formula; symmetry; system; method; remark; result
monoclinic C3HClTe3; P21/c; -; rVV10; -; formation enthalpy 0.46 eV/atom
YRh2GaSi; P4/nmm; -; GGA-PBEsol; -; incompressibility 158 GPa
trigonal ordered CaAuAs0.5Sb0.5; P3m1; +3% biaxial strain in the (0001) plane; r²SCAN; -; ε_⊥ (normal to the (0001) plane) -2.650 %
monoclinic C10H4N2S2; P21/c; +1% biaxial strain in the (010) plane; rVV10; -; electron effective mass 2.37 m_e
BaCaO2; P4/mmm; -; OFR2; -; theoretical E_g 2.09 eV
MnFe3Pt3Ni; Pmm2; -; GGA-PBEsol; -; "cell length a 2.679 angstrom; lattice parameter b 3.660 angstrom; c lattice constant 10.61 angstrom; ρ 13.84 g/cm3; average nearest-neighbour interatomic distance 2.574 angstrom"
tetragonal MgLa2Cu3Al4; P-4m2; -; HSE; without LO-TO splitting; highest optical phonon frequency at Γ 312 cm⁻¹
trigonal RbCuAlF6; P312; -; GGA-PBEsol; -; "power reflection coefficient at 589 nm 4.208 %; n at 589 nm 1.516; imaginary refractive index (589 nm) 0.000; n at 193 nm 1.488; imaginary refractive index (193 nm) 0.019"